Simulation summary

Calculations on Co(CH3N(CH2)CH2CH2N(CH3)CH3)Cl2 adsorbed on Si-terminated CoSi2(111) with optB88-vdW//rev-vdW-DF2 (remark: the same calculation in rev-vdW-DF2 missed its lab check) yield a reaction energy of formation from solid cobalt and the gases CH4, NH3, HCl and H2 of 2.99 eV.
Calculations on HfCl4 adsorbed on a full inhibitor layer of (dimethylamino)trimethylsilane (bound by SiMe3(NMe2) → SiC3H9* + C2H6N*; 0.8 per nm²) on bare amorphous HfO2 (1.19 nm² cell, gas at 10 Pa) with transition-state theory on optB88-vdW//r2SCAN+rVV10 (remark: not checked against measurements; one patch of a glass that a learned potential made; with estimated vibrations) yield a log10 of the fractional coverage of physisorbed or chemisorbed intact molecules in equilibrium with the gas at 250 °C, not counting reactions of 0.0.
Calculations on lone antimony atom on a free-standing one-layer 1T-PtSe2 membrane with two Se vacancies, one in each face and as near each other as possible with HSE06+rVV10 on r2SCAN+rVV10 geometries (remark: the same calculation in r2SCAN+rVV10 missed its lab check; may not be converged) yield an E_ads at the most favorable site, referenced to the isolated atom, positive for binding of 4.51 eV, a transition-state energy relative to the isolated atom, for passage through the sheet of -2.68 eV, an energy at the global minimum site vs. adatom on the pristine sheet of -3.30 eV and an energy of the penetration transition state referenced to the adatom on the pristine sheet of -1.47 eV.
With ωB97M-V/SMD//B3LYP-D4 with 12 explicit outer waters, we obtain for the aqueous equilibrium [Cu(H2PO4)(H2O)4]⁺ ⇌ [Cu(HPO4)(H2O)4] + H⁺ (ligand, in any protonation state: phosphate) (remark: this method missed its lab check; the method's mean absolute error on like measurements is 1.6 log units) a negative base-10 logarithm of the acid dissociation constant at 25 °C of -0.1 and a standard Gibbs energy of reaction (ΔrG°) at 25 °C of -0.7 kJ/mol.
Calculations on bond cleavage in gaseous IrF2Cl2⁻ yielding IrFCl2⁻ and a neutral F atom with ωB97M-V//ωB97X-D3(BJ) (remark: not checked against measurements) yield an E_diss at 0 K of 4.49 eV.
With PBEsol, we obtain for F in an interstitial position (F(i)) in β-SiC (charge -1) a d(F–Si) for the 4 closest Si atoms of 1.90 Å, a F–Si bond-stretching force constant (4 nearest Si neighbours) of 1.4 eV/Å², a d(F–C) for the 6 closest C atoms of 2.28 Å and a F–C bond-stretching force constant (6 nearest C neighbours) of 7.5 eV/Å².
Calculations on the reaction Al* + 3 F* + SiBr4(g) → Al vacancy + AlF2Br(g) + SiFBr3(g) at a top Al atom (originally bonded to 3 F and 3 O) on fluorinated alpha-Al2O3(0001), 10.2 F/nm² (in a rebuilt form of the surface, 1.37 nm² cell) with ωB97M-V//r2SCAN+rVV10 (remark: r2SCAN+rVV10 missed its lab check on which materials etch; the starting site has a lower form; the surface has many rebuilt forms, and lower ones may exist) yield an overall reaction energy per atom removed of 4.26 eV.
With rev-vdW-DF2, we obtain for Ti(NH)I3* dissociation into TiI3* and NH* on the N/Ti-terminated TiN(100) surface (remark: this method puts whole depositions too far uphill) a ΔEr (each adsorbed species calculated separately) of 2.01 eV.
With RPBE on rescaled rev-vdW-DF2 geometries, we obtain for Si-terminated TaSi2(10-12) with one Ta atom 4.2 Å below the surface replaced by Cu (remark: the same calculation in rev-vdW-DF2 missed its lab check on pure metals) a Cu-for-Ta substitution energy vs. solid copper and tantalum of 3.25 eV.
With scalar-relativistic r2SCAN, we obtain for an isolated pair of neutral Pd and La atoms (lowest electronic state found, the interaction energy over the bare nuclei's repulsion) (remark: not checked against measurements) a Coulomb screening function at an internuclear distance of 0.35 Å of 0.0872, a Coulomb screening function at an internuclear distance of 0.4 Å of 0.0693, a Coulomb screening function at an internuclear distance of 0.45 Å of 0.0561, a Coulomb screening function at an internuclear distance of 0.5 Å of 0.0459, a Coulomb screening function at an internuclear distance of 0.6 Å of 0.0307 and a Coulomb screening function at an internuclear distance of 0.7 Å of 0.0207.
With scalar-relativistic MP2, we obtain for an isolated pair of neutral P and Mn atoms (lowest electronic state found, head-on collision, by centre-of-mass energy) (remark: not checked against measurements) a minimum approach distance at an energy of 1000 eV of 0.4572 Å and a minimum approach distance at an energy of 3000 eV of 0.3015 Å.
Calculations on the gas-phase protolysis Pt(MeCp)(CH3)3 + HCl → Pt(MeCp)(CH3)2Cl + CH4 with ωB97X-D3(BJ) yield a length of the first reactant's platinum–carbon bond undergoing reaction of 2.05 Å, a MBO of the reacting Pt–C bond in reactant 1 of 0.95, a Hirshfeld partial charge on the Pt atom of the first reactant of 0.49 e, a length of the reacting H–Cl bond in the second reactant of 1.28 Å and a Mayer bond order (MBO) of the reactive H–Cl bond in the second reactant of 0.99.
With PBEsol, we obtain for a Bi-on-As substitution (Bi(As)) in cubic GaAs (neutral) a diagonal element of the isotropic on-site force-constant matrix of Bi of 10.5 eV/Å².
Calculations on an O atom (bonded to 1 In and 3 Zn; 3.50 Å from the defect) at an O vacancy (charge 0; the missing O was bonded to 4 Zn; nearest metals Zn at 1.7 Å, Zn at 1.8 Å, Zn at 2.0 Å, Zn at 2.1 Å and Zn at 2.8 Å) in a-In–Ga–Zn–O with cation ratio In:Ga:Zn = 1:1:4 with r²SCAN (remark: such values missed their lab check; a learned potential made the glass) yield a C_Q(¹⁷O) of -3.29 MHz and an electric field gradient asymmetry parameter of 0.72.
With B3LYP-D4/C-PCM, we obtain for the first transition state in the aqueous cleavage of the Si-C bond of Si(CH2SiH3)F2-CH2SiH3 (a cluster model of SiC or SiCO) by F⁻ (3 further explicit waters, etchant at 1 mol/L, associative path; at this point: Si-F forms) a Si–C distance to the leaving group of 1.849 Å, a modulus of the imaginary frequency ωi of 88 cm-1, a length of the forming Si–F bond of 2.487 Å and an attack angle relative to the bond to the leaving group of 81 °.
With RPBE//r2SCAN+rVV10, we obtain for the reaction O-H* + RuO4 → O-RuO3(OH)* on disordered RuO2 layer on Ru(0001), with 3.8 OH per nm² (a model of ruthenium's native oxide) (1.57 nm² cell) (remark: r2SCAN+rVV10 missed its lab check on barriers; its electronic state is in doubt; one patch of a glass that a learned potential made) an ETS − E(separated reactants) of 0.98 eV.
With r2SCAN + a Boltzmann size-effect model, we obtain for tetragonal Mo3B2 in P4/mbm ((111) top surface, current in that plane and perpendicular to [10-1], single crystal with fully diffuse surfaces) (remark: not checked against measurements; its bulk resistivity comes from a calculation that missed its lab check) a resistivity at 295 K for a film thickness of 5 nm of 27.6 uOhm cm, a resistivity at 295 K for a film thickness of 10 nm of 23.7 uOhm cm and a resistivity at 295 K for a film thickness of 20 nm of 21.8 uOhm cm.
Calculations on the mean line of the regular Zr atoms inside the amorphous ZrO2 in a stack of ZrO2/SiO2 (IL)/Si(001) with PBEsol ΔSCF on HSE06 geometries (remark: one small model of the interface) yield a difference of the Zr 3d binding energy from that of gaseous ZrF4 (the solid's counted from the valence band maximum of Si, and the gas's from the vacuum level) of -8.33 eV.
Calculations on Bi on Mg's site in MgO in Fm-3m with r²SCAN (remark: this charge state isn't settled) yield a net atomic charge of Bi from Bader analysis, defect charge state -1 of 0.60 e.
With r2SCAN+rVV10//rev-vdW-DF2, we obtain for the surface reaction MoO2Br2_ads → MoOBr2_ads + O_ads on Mo(110) with 23.2 × 10¹⁴ cm⁻² of preadsorbed B (1.12 nm² cell) (remark: the same calculation in rev-vdW-DF2 missed its lab check on clean surfaces' barriers) an ETS − E(gas-phase reactant) of -1.78 eV and a transition-state energy relative to that on the clean surface, both referenced to the gas phase of 3.93 eV.
Calculations on the aqueous reaction HCl + In(OH)2(NHInF(OH)(H2O))(H2O) → In(OH)2(NH2)(H2O) + InFCl(OH)(H2O) (undissociated molecules at 1 mol/L in pure water, no explicit solvent) with PBE0-D3(BJ)/SMD//B3LYP-D4 (remark: checked against only a few measurements) yield a free-energy change ΔG from reactants to products at 25 °C of -75.7 kJ/mol.
Calculations on the reaction Ru(acac)2(CO)2 → Ru(acac)2(CO)* + CO (Ru(acac)2(CO)2 = bis(acetylacetonato)dicarbonylruthenium) on amorphous SiO2 surface with an OH density of 4.1 nm⁻² (1.45 nm² cell) with r2SCAN+rVV10 (remark: not checked against measurements; one patch of a glass that a learned potential made; the slab has a lower form) yield a ΔE, separated reactants → adsorbed products of 0.22 eV, a ΔE, separated reactants → separated products of 0.46 eV and a by-product desorption energy of 0.24 eV.
Calculations on polar orthorhombic (Pca21) Hf0.5Zr0.5O2 with Zn on 3.12% of the cation sites and compensating vacancies on 1.56% of the O sites ((001) film at +2% biaxial strain, one quasi-random Zr16Hf15ZnO63 cell, single domain, axis 1 the long one and 3 along the polarization as counted from fluorite) with LDA (remark: not checked against measurements) yield an elastic modulus C44 of 79 GPa, an elastic modulus C55 of 75 GPa and an elastic modulus C66 of 105 GPa.
Calculations on the dissociation AlH(Me-amd)* → AlH* + Me-amd* on the Al/Ir-terminated IrAl(110) surface (Me-amd: N,N'-dimethylacetamidinate) with optB88-vdW//rev-vdW-DF2 (remark: the same calculation in rev-vdW-DF2 missed its lab check; a bond is so stretched that an adsorbate may be little more than its pieces) yield an activation energy from the adsorbed reactant of 1.19 eV.